Simulation summary

Q: What does r2SCAN+rVV10 give for a surface As atom (bonded to 3 In, and to Zn of the adsorbate; 0.3 Å below the adsorbate-free surface's top heavy atom) beside the adsorbed product of the step ZnEt2 → ZnEt* + Et* on bare InAs (110) substrate (adsorption density 0.64 nm⁻²) (remark: the product may have lower forms)?
A: The length of the shortest arsenic–indium bond is 2.62 Å, the max. As-In bond distance is 2.80 Å and the As–Zn bond length to the adsorbate is 2.33 Å.